DFT results

[r2SCAN] 4H-silicon carbide (P6_3mc), Ti–P defect pair (Ti(Si)–P(C)), 4H stacking, q = +1, on lattice sites C (4 × Si, d = 1.89 Å) and Si (4 × C, d = 1.88–1.89 Å): q_Bader(Si) for one atom 4.5 Å from the defect center = 2.73 e, q_Bader(Si) for one atom 5.5 Å from the defect center = 2.71 e